Computed values

HISS gives Sc6As2SeS [Pm] (remark: doubtful: it includes the strain energy of another functional's geometry) an energy of mixing from Sc3AsSe and Sc3AsS in the P21/m structure of 4.496 meV/atom.